DFT results

CdZn2Se3 in P3m1 by DFT-LDA => lattice constant a 4.037 Å, c lattice constant 9.983 Å
B1 BaTe, (110) surface, film 9.8 angstroms in thickness by HSE => valence band maximum below the vacuum level 4.5 eV [observed: BaTe (cubic, Fm-3m): ionisation energy = 4.8 eV (298 K, photoelectric threshold)]
SnSSe in P6_3mc, No. 186, 2D sheet, 4 layers thick by HSE06@PBE (remark: doubtful) => CBM depth below vacuum 5.8 eV
Ta, thin film exposing the (111) face, thickness ~13 Å, Au replacing the outermost Ta atoms by DFT-LDA => E_vac − E_F 5.0 eV
Zn2SSe in R3m, (11-20) surface, 3.9 Å film by HSE06@PBE => calculated E_g^dir 3.698 eV
ordered K0.5Li0.5 in Pm-3m, No. 221 by PBE+rVV10L (remark: doubtful: it includes the strain energy of another functional's geometry) => ΔE_mix vs. Im-3m K and Im-3m Li 166.6 meV per atom
α′-CoFe, (110) surface, film 11.9 angstroms in thickness by DFT-LDA => D(E) averaged from about 0.2 eV below to about 0.2 eV above E_F 0.714 states/eV per atom, max. atomic spin moment m_s 2.860 μB
SrCa5Nb2O8 in I4/mmm by GGA-PBEsol => formation energy per atom -2.5 eV atom⁻¹
YInAl2O6 in R32, No. 155 by GGA-PBE => hole effective mass m_h* harmonically averaged over directions 0.748 mₑ
ordered ZnSn0.25Ge0.25Si0.5O3 in R3, No. 146 by GGA-PBEsol => volume 10 Å3/atom
Pb6SiO8 in P63mc, neutral Si-on-Pb antisite (site 1 of 2), 30-atom cell, from the pure elements by optB88-vdW => E_form -0.9 eV
alpha-ZrSi in Pnma, (001) surface, 10.6 Å film by GGA-PBEsol => D(E) averaged from about 0.2 eV below to about 0.2 eV above E_F 0.694 states/eV per atom
BaH2 in Pnma, No. 62, (100) surface, film 9.9 angstroms in thickness by HSE06@PBE => CBM depth below vacuum 1.7 eV
ScAlO3 in R3c, No. 161 by r²SCAN => lattice constant a 5.068 Å, c lattice constant 13.16 Å
Zr2Rh in I4/mcm, Au substituting for Rh, 1 in 8 by r²SCAN => energy of substitution 0.4 eV
InGaMgO4 in R3m, N substituting for O (next to 3 In and 1 Mg), 6.25% N by PW91 => net magnetic moment of the simulation cell (spin only) 1 μB, max. atomic spin moment m_s 0.552 μB
ordered WSe0.25Te1.75 in Pm, No. 6, H_i^{×}, supercell size: 24 atoms, reference: pure elements by rev-vdW-DF2 (remark: doubtful) => E_form 0.6 eV
ordered Zr0.5Ti0.5S2 in P2_1/m, No. 11, V_Zr^{×}, supercell size: 24 atoms, reference: pure elements by SCAN (remark: doubtful: it includes the strain energy of another functional's geometry) => E_form 6.6 eV
TiTaRuCo in P4mm, No. 99 by PET-OMat-S (machine-learned potential) (remark: without LO-TO splitting) => maximum zone-center phonon frequency (no LO-TO splitting) 282 cm⁻¹
NiFe, (001) film, about 8 Å thick ({311} on the underlying cubic axes) by r²SCAN => D(E) averaged from about 0.2 eV below to about 0.2 eV above E_F 0.663 states/eV per atom, electron spin polarization in an energy window around E_F -58.61 %, max. atomic spin moment m_s 3.103 μB
AlGaMgS4 in R3m, No. 160, 2D sheet, 1 layer thick by PBE+D3(BJ) (remark: doubtful) => E_vac − E_F 7.2 eV
ordered Zr0.25Ti0.75O2 in C222, No. 21, V_Ti^{×} (site 1 of 2), supercell size: 36 atoms, reference: pure elements by GGA-PBE => E_form 13.4 eV
ScTaGe4 in F222, No. 22, (110) surface, film 4.4 angstroms in thickness by GGA-PBEsol => E_vac − E_F 4.0 eV
AlB2-type HfB2, vanadium substitutional on Hf, 1 in every 8 substituted by GGA-PBEsol => energy of substitution 1.6 eV
TlVO3 in Pbcm, No. 57 by r²SCAN => calculated band gap 3.1 eV
ordered WS0.5Se1.5 in P3m1, No. 156, V_S^{×}, 24-atom simulation cell by HSE03 => calculated maximum gap around the Fermi energy 0.734 eV, calculated highest occupied to lowest unoccupied eigenvalue gap 0.734 eV
ordered TiSi0.5Ge0.5 in C2/m, No. 12, (100) surface, film 8.7 angstroms in thickness by GGA-PBEsol => E_vac − E_F 3.8 eV
ordered MgSe0.25Te0.75 in P-4m2, No. 115, P_Se, 1 in every 4 substituted by PW91 (remark: doubtful: it includes the strain energy of another functional's geometry) => energy of substitution 2.6 eV
ε-CoSi, (001) surface, film 4.4 angstroms in thickness by DFT-LDA => E_vac − E_F 4.9 eV [observed: CoSi (P213): work function = 4.87 eV (polycrystal)]
Ba3Al2Si2 in Immm, No. 71, (010) surface, film 10.2 angstroms in thickness by GGA-PBE => D(E) averaged from about 0.2 eV below to about 0.2 eV above E_F 0.727 states/eV per atom
ordered Mg0.25Zn0.75O in Amm2, No. 38, Zn_Mg^{×}, supercell size: 32 atoms, reference: pure elements by r²SCAN => E_form 2.5 eV
MgAs2O6 in P4_2/mnm, No. 136, (100) surface, film 6.7 angstroms in thickness by r²SCAN => valence band maximum below the vacuum level 8.8 eV